CaPtGe (space group Imm2, #44), at 3 GPa
functional: PBEsol
electronic density of states near the Fermi level (within about 0.2 eV): 0.359 states/eV per atom

PdAuIn₂ (space group P4/mmm, #123), using the PdNiIn₂ cell parameters
functional: PBEsol
electronic density of states near the Fermi level (within about 0.2 eV): 0.238 states/eV per atom
average Fermi velocity: 11.27 10⁵ m/s
ħω_p (directional average): 7.806 eV
ħω_p,ab: 7.916 eV
ωp ∥ c: 7.580 eV
direction-averaged resistivity scaling figure of merit (ρ0λ): 10.82 10⁻¹⁶ Ω m²

Mg₆PtAg (space group I4/mmm, #139)
functional: MN12-L
electronic density of states near the Fermi level (within about 0.2 eV): 0.292 states/eV per atom

Fe₄Al₃ (space group I4/mmm, #139), uniaxial strain ∥ [001]: +4.5%, transverse dimensions constant
functional: LDA
electronic density of states near the Fermi level (within about 0.2 eV): 0.728 states/eV per atom
spin polarization near EF: -17.71 %
maximum local spin moment: 2.116 Bohr magnetons

Ti₂Bi (space group I4/mmm, #139), (100) biaxial strain, ε∥ = +3%, ε⊥ = 0
functional: r2SCAN
electronic density of states near the Fermi level (within about 0.2 eV): 1.094 states/eV per atom
strain energy: 23.26 meV per atom
⟨σ∥⟩ (tension positive): 5.459 GPa

BaLaN₄ (space group C2, #5)
functional: HSE06
electronic density of states near the Fermi level (within about 0.2 eV): 0.382 states/eV per atom

RhCu2In (space group P4/mmm), +2.4% uniaxial strain along [001]
functional: TM
electronic density of states near the Fermi level (within about 0.2 eV): 0.235 states/eV per atom
average Fermi velocity: 6.891 10⁵ m/s
strain energy: 2.760 meV per atom
longitudinal stress in uniaxial tension (+) or compression (−): 3.269 GPa

MgRuNi₂C (space group P4/mmm, #123)
functional: AM05
electronic density of states near the Fermi level (within about 0.2 eV): 0.291 states/eV per atom

As₅P₃ (space group P3m1, #156)
functional: r²SCAN+rVV10
electronic density of states near the Fermi level (within about 0.2 eV): 0.122 states/eV per atom

RuAuO3 (space group Pmmm)
functional: r²SCAN+rVV10
electronic density of states near the Fermi level (within about 0.2 eV): 0.333 states/eV per atom

HfNi₆Ga (space group P4/mmm, #123)
functional: PBEsol
electronic density of states near the Fermi level (within about 0.2 eV): 0.769 states/eV per atom
G_Hill: 88.56 GPa
Young's modulus (Voigt–Reuss–Hill average): 232.2 GPa
elastic stiffness c11: 283.0 GPa
elastic stiffness c12: 158.3 GPa
elastic stiffness c13: 173.6 GPa

Ca₂Pd₃As (space group R-3m, #166)
functional: optB88-vdW
electronic density of states near the Fermi level (within about 0.2 eV): 0.438 states/eV per atom

InB₄AsSb₄ (space group R3m, #160)
functional: BEEF-vdW
electronic density of states near the Fermi level (within about 0.2 eV): 0.237 states/eV per atom

AlMoSiN (space group P6₃mc, #186)
functional: SCAN+rVV10
electronic density of states near the Fermi level (within about 0.2 eV): 0.466 states/eV per atom

RuCo₂GeSi₂ (space group P4mm, #99)
functional: PBEsol
electronic density of states near the Fermi level (within about 0.2 eV): 0.654 states/eV per atom
spin polarization near EF: -28.91 %
G_Hill: 49.80 GPa
Young's modulus (Voigt–Reuss–Hill average): 138.2 GPa
elastic stiffness c11: 306.9 GPa
elastic stiffness c12: 197.2 GPa

BaAs₃ (space group C2/m, #12)
functional: r²SCAN+rVV10+SOC
electronic density of states near the Fermi level (within about 0.2 eV): 0.059 states/eV per atom